Co3NiSi4 (R3)
functional: r²SCAN
density of states N(E) averaged over approximately EF ± 0.2 eV: 0.371 states/eV per atom

CoPd2Ni3 (Amm2), -1.2% biaxial strain in the (001) plane
functional: PBE
density of states N(E) averaged over approximately EF ± 0.2 eV: 1.376 states/eV per atom
degree of spin polarisation around EF: -76.01 %
max. atomic spin moment ms: 1.909 Bohr magnetons
strain energy: 2.166 meV/atom
half-trace of the in-plane stress tensor (compression negative): -2.347 GPa

CoRu2 (Fm-3m)
functional: optB88-vdW
density of states N(E) averaged over approximately EF ± 0.2 eV: 1.541 states/eV per atom
mean magnitude of the group velocity on the Fermi surface: 3.076 10⁵ m/s
degree of spin polarisation around EF: -15.20 %
max. atomic spin moment ms: 0.897 Bohr magnetons

YNi2Si2 (I4/mmm)
functional: r²SCAN
density of states N(E) averaged over approximately EF ± 0.2 eV: 0.581 states/eV per atom

Ni3Sn2Bi2 (C2/m), +1.5% (001) biaxial strain
functional: PBEsol
density of states N(E) averaged over approximately EF ± 0.2 eV: 0.469 states/eV per atom
strain energy: 3.590 meV/atom
half-trace of the in-plane stress tensor (compression negative): 2.043 GPa

TaS2, sheet
functional: MS2
density of states N(E) averaged over approximately EF ± 0.2 eV: 0.485 states/eV per atom

ZrCoSi2 (P4/mmm)
functional: LDA
density of states N(E) averaged over approximately EF ± 0.2 eV: 0.640 states/eV per atom
mean magnitude of the group velocity on the Fermi surface: 3.890 10⁵ m/s

RhNiAl2 (P4/mmm), +1.2% strain applied along the [001] axis
functional: PBEsol
density of states N(E) averaged over approximately EF ± 0.2 eV: 0.412 states/eV per atom
mean magnitude of the group velocity on the Fermi surface: 4.724 10⁵ m/s
strain energy: 0.574 meV/atom
σ (uniaxial, tension positive): 1.358 GPa

TaTiRu2Rh2Co2 (Pmmm), +1.2% (001) biaxial strain
functional: PBEsol
density of states N(E) averaged over approximately EF ± 0.2 eV: 1.029 states/eV per atom
strain energy: 4.196 meV/atom
half-trace of the in-plane stress tensor (compression negative): 4.608 GPa

InGaNAs (R3m)
functional: SCAN
density of states N(E) averaged over approximately EF ± 0.2 eV: 0.090 states/eV per atom

Hf3Se5Te, ultrathin sheet, biaxially strained in plane by -2.4%
functional: PBE
remark: doubtful
density of states N(E) averaged over approximately EF ± 0.2 eV: 0.145 states/eV per atom

Ta2VN3 (P-6), -0.8% strain applied along the [1-100] axis
functional: PBEsol
remark: doubtful
density of states N(E) averaged over approximately EF ± 0.2 eV: 0.187 states/eV per atom